First-principles data

## AuBaSn in Imm2
DFT (PBEsol) results
isotropic aggregate VP: 3.085 km/s
transverse sound velocity vt of the polycrystalline aggregate: 1.716 km/s
θD from elastic constants: 187.3 K